1. hexagonal Ni2La2GeSi(11-20) slab (No. 187), d_slab = 4.1 Å: HISS (remark: doubtful: it includes the strain energy of another functional's geometry) surface formation energy 1.35 J/m²
2. RbTlC2O6 (R-3), neutral C vacancy, 30-atom cell: r²SCAN+D4 (remark: doubtful) computed largest gap near E_F 2.200 eV
3. stannite copper cadmium tin sulfide: PBE0 (remark: doubtful) computed largest gap near E_F 1.697 eV; vs experiment: band gap 1.41 eV
4. trigonal Nb2SrBa3O9 (No. 164), Y dopant on a Ba site (12-fold site), 1/9 substitution: BEEF-vdW (remark: doubtful: it includes the strain energy of another functional's geometry) energy of substitution 1.51 eV
5. orthorhombic Al6Cu2Ni3Co (No. 38), neutral Cu-on-Ni antisite defect (site 1 of 3), calculated in a cell of 24 atoms: TM (remark: doubtful) net spin magnetisation per cell 1.006 μ_B, max. atomic spin moment m_s 0.548 μ_B
6. tetragonal PdMoTi2 (No. 123), Hf dopant on a Mo site, 1/8 substitution: r2SCAN lattice parameter along the a axis 3.181 angstrom, cell parameter along the c axis 6.266 angstrom, average distance from the impurity site to the 8 nearest atoms 2.812 angstrom, relative change in volume per atom 1.405 %
7. CaPdCuGa2 (I-4m2): HSE06 (remark: doubtful: it includes the strain energy of another functional's geometry) ΔH_f -0.55 eV per atom
8. rhombohedral Zn2Cd3S2Se3(11-20) slab (No. 160), d_slab = 8.2 Å: PBEsol+D3(BJ) E_vac − E_VBM 5.90 eV
9. triclinic Al7Ni3CoRh3 (No. 1), neutral Ni vacancy (next to 8 Al, 2 Ni and 4 Rh), 28-atom host supercell, chemical potentials taken from the elemental phases: r²SCAN+rVV10 formation enthalpy 0.63 eV
10. monoclinic CaOCl (No. 12), two-dimensional structure, layer count 2: rVV10 electron affinity (EA) 4.88 eV
11. monoclinic BiSrO2Cl(010) slab (No. 11), d_slab = 6.3 Å: LDA (remark: doubtful: it includes the strain energy of another functional's geometry) surface formation energy 0.66 J/m²
12. tetragonal Pd3Pt5(110) slab (No. 123), d_slab = 5.9 Å: optB88-vdW (remark: doubtful) density of electronic states g(E) within roughly 0.2 eV on either side of the Fermi level 1.972 states/eV per atom